Calculated properties

| formula | symmetry | system | theory | remark | result |
|---|---|---|---|---|---|
| Zr₂RhPt₃Si₄ | P4̄m2 | - | PBEsol+DMFT | - | largest long-lived d-shell local moment in the paramagnetic state 0.062 μ_B; highest instantaneous on-site magnetic moment of the d electrons 1.185 μ_B |
| NiV2O6 | Amm2 | (010) surface, 5.3 Å film | PBEsol+DMFT | - | largest long-lived d-shell local moment in the paramagnetic state 1.876 μ_B; highest instantaneous on-site magnetic moment of the d electrons 1.919 μ_B |
| Cr₄VTe₈ | P3̄m1 | - | PBEsol+DMFT | - | largest long-lived d-shell local moment in the paramagnetic state 3.503 μ_B; highest instantaneous on-site magnetic moment of the d electrons 3.725 μ_B |
| Ti₅CrC₂N₄ | P1 | neutral Hᵢ, 24-atom supercell | PBEsol+DMFT | - | largest long-lived d-shell local moment in the paramagnetic state 1.511 μ_B; highest instantaneous on-site magnetic moment of the d electrons 2.284 μ_B |
| RhZn2Ga | P63/mmc | - | PBEsol+DMFT | - | largest long-lived d-shell local moment in the paramagnetic state 0.050 μ_B; highest instantaneous on-site magnetic moment of the d electrons 1.061 μ_B; effective mass enhancement 1.035 |
| MgNi₅ | Cmmm | - | PBEsol+DMFT | - | largest long-lived d-shell local moment in the paramagnetic state 0.253 μ_B; highest instantaneous on-site magnetic moment of the d electrons 1.008 μ_B; effective mass enhancement 2.125 |
| MnTe₂ (manganese ditelluride) | Cmcm | neutral V_Mn, 24-atom supercell | PBEsol+DMFT | - | largest long-lived d-shell local moment in the paramagnetic state 3.394 μ_B; highest instantaneous on-site magnetic moment of the d electrons 3.576 μ_B |
| NbO (niobium(II) oxide) | Pm3̄m | In_Nb, substitution level 1/12 | PBEsol+DMFT | - | largest long-lived d-shell local moment in the paramagnetic state 0.104 μ_B; highest instantaneous on-site magnetic moment of the d electrons 1.587 μ_B |
| Ni₅Al | P6̄2m | (101̄0) surface plane, 3.7 Å thick layer | PBEsol+DMFT | - | largest long-lived d-shell local moment in the paramagnetic state 0.444 μ_B; highest instantaneous on-site magnetic moment of the d electrons 1.011 μ_B; effective mass enhancement 2.872 |
| YVO3 | Pnma | - | PBEsol+DMFT | - | largest long-lived d-shell local moment in the paramagnetic state 1.918 μ_B; highest instantaneous on-site magnetic moment of the d electrons 2.136 μ_B |
| Ti₂MoN₃ | P4/mmm | - | PBEsol+DMFT | - | largest long-lived d-shell local moment in the paramagnetic state 0.091 μ_B; highest instantaneous on-site magnetic moment of the d electrons 1.718 μ_B; effective mass enhancement 1.127 |
| Ti3CrC4 | R-3m | neutral Ti vacancy (site 2 of 2), 32-atom cell | PBEsol+DMFT | - | largest long-lived d-shell local moment in the paramagnetic state 0.676 μ_B; highest instantaneous on-site magnetic moment of the d electrons 1.999 μ_B |
| TaPt₂Se₆ | P3̄m1 | Nb_Ta, substitution level 1/4 | PBEsol+DMFT | - | largest long-lived d-shell local moment in the paramagnetic state 0.401 μ_B; highest instantaneous on-site magnetic moment of the d electrons 1.765 μ_B |
| Cr₂Hf₂C₃ | R3m | - | PBEsol+DMFT | - | largest long-lived d-shell local moment in the paramagnetic state 0.348 μ_B; highest instantaneous on-site magnetic moment of the d electrons 1.969 μ_B |
| LaCr₂P₂ | I4/mmm | (101) surface plane, 3.6 Å thick layer | PBEsol+DMFT | - | largest long-lived d-shell local moment in the paramagnetic state 1.387 μ_B; highest instantaneous on-site magnetic moment of the d electrons 2.476 μ_B; effective mass enhancement 2.362 |
| SrRuGa | P4/nmm | (101) surface plane, 3.8 Å thick layer | PBEsol+DMFT | - | largest long-lived d-shell local moment in the paramagnetic state 0.129 μ_B; highest instantaneous on-site magnetic moment of the d electrons 1.481 μ_B; effective mass enhancement 1.122 |
| WMo2VTe8 | P3m1 | - | PBEsol+DMFT | - | largest long-lived d-shell local moment in the paramagnetic state 0.768 μ_B; highest instantaneous on-site magnetic moment of the d electrons 2.008 μ_B |
| ScInCrF6 | C2 | (100) surface, 8.7 Å film | PBEsol+DMFT | - | largest long-lived d-shell local moment in the paramagnetic state 3.921 μ_B; highest instantaneous on-site magnetic moment of the d electrons 3.952 μ_B |
| TiIr₃O₈ | R3̄ | F_O (next to 3 Ir), substitution level 1/16 | PBEsol+DMFT | - | largest long-lived d-shell local moment in the paramagnetic state 0.022 μ_B; highest instantaneous on-site magnetic moment of the d electrons 1.153 μ_B |
| C15 NbCr₂ | - | Na_Nb, substitution level 1/8 | PBEsol+DMFT | - | largest long-lived d-shell local moment in the paramagnetic state 0.209 μ_B; highest instantaneous on-site magnetic moment of the d electrons 2.018 μ_B |
| PtNb₂S₄Se₂ | C2/m | - | PBEsol+DMFT | - | largest long-lived d-shell local moment in the paramagnetic state 0.056 μ_B; highest instantaneous on-site magnetic moment of the d electrons 1.656 μ_B; effective mass enhancement 1.043 |
| CrAg₃Se₄ | P4̄3m | - | PBEsol+DMFT | - | largest long-lived d-shell local moment in the paramagnetic state 1.725 μ_B; highest instantaneous on-site magnetic moment of the d electrons 2.491 μ_B |
| ScInMnSe₃ | Cmcm | - | PBEsol+DMFT | not the ground state | largest long-lived d-shell local moment in the paramagnetic state 4.098 μ_B; highest instantaneous on-site magnetic moment of the d electrons 4.179 μ_B |
| AuCuF₆ | P2₁/c | - | PBEsol+DMFT | - | largest long-lived d-shell local moment in the paramagnetic state 0.339 μ_B; highest instantaneous on-site magnetic moment of the d electrons 0.983 μ_B |
| Ru₂O₅ | C2/m | - | PBEsol+DMFT | - | largest long-lived d-shell local moment in the paramagnetic state 0.182 μ_B; highest instantaneous on-site magnetic moment of the d electrons 1.669 μ_B |
| ordered Mg₀.₅Cd₀.₅IrRhAl | P4̄m2 | - | PBEsol+DMFT | - | largest long-lived d-shell local moment in the paramagnetic state 0.055 μ_B; highest instantaneous on-site magnetic moment of the d electrons 1.096 μ_B; effective mass enhancement 1.052 |
| SrYCr₂O₈ | I4̄m2 | - | PBEsol+DMFT | - | largest long-lived d-shell local moment in the paramagnetic state 0.813 μ_B; highest instantaneous on-site magnetic moment of the d electrons 1.774 μ_B |
| LiVF₄ | Cmmm | (100) surface plane, 9.6 Å thick layer | PBEsol+DMFT | - | largest long-lived d-shell local moment in the paramagnetic state 1.964 μ_B; highest instantaneous on-site magnetic moment of the d electrons 2.111 μ_B |
| Ca₂FeIr₄Ge₃ | P4̄m2 | neutral Geᵢ, 30-atom supercell | PBEsol+DMFT | not the ground state | largest long-lived d-shell local moment in the paramagnetic state 2.430 μ_B; highest instantaneous on-site magnetic moment of the d electrons 2.686 μ_B |
| HfCrRuAl | F4̄3m | (110) surface plane, 6.6 Å thick layer | PBEsol+DMFT | - | largest long-lived d-shell local moment in the paramagnetic state 3.846 μ_B; highest instantaneous on-site magnetic moment of the d electrons 4.016 μ_B |
| Cr4BiSe8 | R-3m | Al substituting for Cr (site 1 of 2), 1 in 8 | PBEsol+DMFT | - | largest long-lived d-shell local moment in the paramagnetic state 3.173 μ_B; highest instantaneous on-site magnetic moment of the d electrons 3.411 μ_B |
| Cr2GaN | P63/mmc | - | PBEsol+DMFT | - | largest long-lived d-shell local moment in the paramagnetic state 0.801 μ_B; highest instantaneous on-site magnetic moment of the d electrons 2.150 μ_B |